Bi2Ba2O5 (P21/c) was studied in r2SCAN, where its ΔHf equals -2.1 eV atom⁻¹.